the reaction Mo(CH2CHCH2)Cp(CO)2* → MoCp(CO)2* + CH2CHCH2* on Mo(110) precovered with 1.1 (Cp) per nm², 1.75 nm² cell
functional: RPBE//rev-vdW-DF2
remark: the saddle has no imaginary mode on a rigid slab; the clean surface's value is doubtful
change in apparent activation energy relative to the clean surface, both measured from the gas phase: 0.07 eV